Cu3N (Pm-3m), ε_biax = +0.75% in the (001) plane by hybrid DFT (HSE06) → lowest q = 0 optical phonon frequency ν_opt (minus sign if imaginary) 105.1 cm-1
wurtzite BeS, ε_biax = +0.75% in the (11-20) plane by DFT (r2SCAN) → atomic volume 15 A^3/atom